Compound; Symmetry; Theory; Remark; ΔH_f [eV/atom]; expt.
MoSnS4; P-6m2; PBE+D3(BJ); -; -0.54; -
NiPtIr2Si4; Pm; PBEsol; doubtful: it includes the strain energy of another functional's geometry; -0.71; -
AlIn4P2Sb3; Imm2; r2SCAN; -; -0.27; -
InAuO; Cmme; PBE; -; -0.32; -
Co4HoBaO7; Cmc21; PBE+U; -; -2.12; -
AlGa6InN8; P-42m; PET-MAD-S 1.6 (machine-learned potential); -; -0.70; -
InS (indium monosulfide); Fm-3m; PET-MAD-S 1.6 (machine-learned potential); -; -0.58; InS (Pnnm): formation enthalpy = -138.1 kJ/mol (298.15 K)
VZrSiN; R3m; WC; -; -1.03; -